Computed values

According to RPBE//rev-vdW-DF2, the reaction CH3CH2I* → CH2CH2I* + H* on Ir(111) precovered with 7.8 CO per nm² (1.03 nm² cell) (remark: the layer rearranges into a higher form than its reference, and a lower one may exist; the barrier may be too high, as the path starts above the reactants' lowest state) has a reverse barrier referenced to the products adsorbed separately of 1.00 eV.
According to optB88-vdW//rev-vdW-DF2, the reaction Si2H6* → 2 SiH3* on Ni/Si-terminated NiSi(111) precovered with 1.9 dmap per nm² (1.54 nm² cell, dmap: 1-dimethylamino-2-propoxide) (remark: the same calculation in rev-vdW-DF2 missed its lab check on clean surfaces' barriers; the layer has a lower arrangement that the search missed) has a reverse barrier referenced to the products adsorbed separately of 2.09 eV and an E$_{TS}$ relative to the gas-phase reactant of 0.15 eV.
At the RPBE//rev-vdW-DF2 level, the reaction HI* → H* + I* on Mo(110) precovered with 8.9 Cl per nm² (1.12 nm² cell) (remark: the layer rearranges into a higher form than its reference, and a lower one may exist; the barrier may be too low, as DFT didn't follow the whole path) shows a reverse barrier referenced to the products adsorbed separately of 0.81 eV and an E$_{TS}$ relative to the gas-phase reactant of 1.16 eV.
At the r2SCAN+rVV10//rev-vdW-DF2 level, the splitting of surface-bound SiH$_{3}$Cl into adsorbed SiH$_{3}$ and one chlorine adatom on the silicon-terminated (110) face of Mo$_{3}$Si precovered with 7.4 bromine atoms per square nanometer (A = 1.35 nm²) (remark: the same calculation in rev-vdW-DF2 missed its lab check on clean surfaces' barriers; the layer rearranges into a higher form than its reference, and a lower one may exist; an adsorbed state may be short-lived) shows a reverse barrier referenced to the products adsorbed separately of 0.16 eV.
At the RPBE//rev-vdW-DF2 level, the reaction HCl* → Cl* + H* on Al/Rh-terminated RhAl(110) precovered with 6.9 Cl per nm² (A = 1.01 nm²) shows a reverse barrier referenced to the products adsorbed separately of 1.10 eV.
At the optB88-vdW//rev-vdW-DF2 level, SiH$_{4}$* dissociating to SiH$_{3}$* + H* on Co/Si-terminated CoSi(100) at 1.3 iPr-amd/nm² (1.56 nm² cell, iPr-amd: N,N'-diisopropylacetamidinate) (remark: the same calculation in rev-vdW-DF2 missed its lab check on clean surfaces' barriers; the saddle has no imaginary mode on a rigid slab; the saddle is mainly another motion than the bond's breaking) shows a reverse barrier referenced to the products adsorbed separately of 0.41 eV and an E$_{TS}$ relative to the gas-phase reactant of -1.01 eV.
At the optB88-vdW//rev-vdW-DF2 level, the reaction SiH3CH3* → CH3* + SiH3* on Si-terminated MnP-type RhSi(011) (axes b < a < c) precovered with 20.2 Rh per nm² (A = 1.58 nm²) (remark: the same calculation in rev-vdW-DF2 missed its lab check on clean surfaces' barriers; the path may rise further; only an estimate, as no saddle converged; further bonds break past the saddle) shows a reverse barrier referenced to the products adsorbed separately of 1.44 eV and an E$_{TS}$ relative to the gas-phase reactant of -1.10 eV.
According to RPBE//rev-vdW-DF2, the splitting of surface-bound Si$_{2}$H$_{6}$ into adsorbed SiH$_{3}$SiH$_{2}$ and one hydrogen adatom on the silicon-terminated (111) face of NiSi$_{2}$ precovered with 9.5 chlorine atoms per square nanometer (A = 1.15 nm²) (remark: the surface itself rearranges; the layer rearranges into a higher form than its reference, and a lower one may exist) has a reverse barrier referenced to the products adsorbed separately of 0.94 eV and an E$_{TS}$ relative to the gas-phase reactant of 2.73 eV.
According to r2SCAN+rVV10//rev-vdW-DF2, the reaction CH3OH* + F* → CH3O* + HF* on Ru(0001) precovered with 11.8 F per nm² (1.02 nm² cell) (remark: the same calculation in rev-vdW-DF2 missed its lab check on clean surfaces' barriers; an adsorbed state may be short-lived; only an estimate, as no saddle converged) has a reverse barrier referenced to the products adsorbed separately of 1.22 eV.
According to RPBE//rev-vdW-DF2, SiH$_{3}$CH$_{3}$* → SiH$_{2}$CH$_{3}$* + H* on Si-terminated TaSi$_{2}$(10-12) with 11.8 Si/nm² preadsorbed (A = 1.53 nm²) has a reverse barrier referenced to the products adsorbed separately of 1.77 eV and an E$_{TS}$ relative to the gas-phase reactant of 0.76 eV.
At the rev-vdW-DF2 level, the reaction SiH3CH3* → CH3* + SiH3* on Si-terminated PtSi(011) (axes b < a < c) precovered with 4.4 PF3 per nm² (A = 1.58 nm²) (remark: this method missed its lab check on clean surfaces' barriers; the layer rearranges into a lower form than its reference; an adsorbed state may be short-lived; counts from the reactant's rearranged layer; the search may have missed a lower arrangement of the layer) shows a reverse barrier referenced to the products adsorbed separately of 2.37 eV.
At the r2SCAN+rVV10//rev-vdW-DF2 level, the surface reaction SiH$_{2}$Cl$_{2}$_ad → SiH$_{2}$Cl_ad + Cl_ad on Si-terminated WSi$_{2}$(112) (tetragonal phase) in the presence of 18.5 coadsorbed W per nm² (A = 1.24 nm²) (remark: the same calculation in rev-vdW-DF2 missed its lab check on clean surfaces' barriers; an adsorbed state may be short-lived; the layer is metastable; only an estimate, as no saddle converged; further bonds break past the saddle) shows a reverse barrier referenced to the products adsorbed separately of 1.27 eV.
According to optB88-vdW//rev-vdW-DF2, the reaction Si2H6* → 2 SiH3* on Rh(211) precovered with 5.6 Cl per nm² (1.07 nm² cell) (remark: the same calculation in rev-vdW-DF2 missed its lab check on clean surfaces' barriers; an adsorbed state may be short-lived; the path may rise further; only an estimate, as no saddle converged) has a reverse barrier referenced to the products adsorbed separately of 3.23 eV.
According to RPBE//rev-vdW-DF2, Si$_{3}$H$_{8}$* → SiH$_{3}$SiH$_{2}$SiH$_{2}$* + H* on CsCl-type RuSi(110), Ru/Si termination, 6.2 CO per nm² precoverage (A = 0.97 nm²) has a reverse barrier referenced to the products adsorbed separately of 0.93 eV, an E$_{TS}$ relative to the gas-phase reactant of 0.86 eV and a transition-state destabilization relative to the clean surface, both energies referenced to the gas (positive = less stable) of 2.44 eV.
At the r2SCAN+rVV10//rev-vdW-DF2 level, the reaction Al(CH3)3* → Al(CH3)2* + CH3* on Al/Ni-terminated NiAl(110) precovered with 3.7 (Cp) per nm² (1.64 nm² cell) (remark: the same calculation in rev-vdW-DF2 missed its lab check on clean surfaces' barriers; an adsorbed state may be short-lived; the barrier may be too high, as the path starts above the reactants' lowest state; the saddle has no imaginary mode on a rigid slab; the saddle is mainly another motion than the bond's breaking) shows a reverse barrier referenced to the products adsorbed separately of 0.97 eV.
According to optB88-vdW//rev-vdW-DF2, the reaction CoCl2* → CoCl* + Cl* on Si-terminated CoSi2(111) precovered with 9.0 Cl per nm² (1.12 nm² cell) (remark: the same calculation in rev-vdW-DF2 missed its lab check on clean surfaces' barriers; the surface itself rearranges; the layer rearranges into a higher form than its reference, and a lower one may exist; the saddle has no imaginary mode on a rigid slab; may include a further rebuilding of the surface; the saddle is mainly another motion than the bond's breaking) has a reverse barrier referenced to the products adsorbed separately of 0.84 eV.